Calculated properties

crystal, symmetry, functional, formation energy from the elements [eV/atom]
Zr4NiRu, I422, GGA-PBEsol, -0.35